C at the asymmetric 31° grain boundary (-5 -3 4)/(-3 2 1) in θ-CuAl2, lowest-lying configuration found, 3.63 solute atoms nm⁻² by r2SCAN meta-GGA (remark: the solute changed the boundary's structure; a lower structure may exist) => d_min(C-Al) 1.96 Å, average Voronoi volume per C solute atom 10.3 Å^3
RhAl in Pm-3m, C migration by the interstitial mechanism, at the highest saddle for diffusion in three dimensions, C next to 4 Al and 2 Rh by r2SCAN meta-GGA => shortest C-Al interatomic distance 1.94 Å, shortest C-Rh interatomic distance 1.94 Å, C offset from the nearest ideal Rh position 1.58 Å, carbon hopping distance 1.49 Å